First-principles data

crystal	system	theory	remark	mixing enthalpy ΔH_mix with respect to VSnSe4 and VSnS4 in the same 2D structure [meV atom⁻¹]
VSnSe3S	2D form	PBE	doubtful: it includes the strain energy of another functional's geometry	-6.719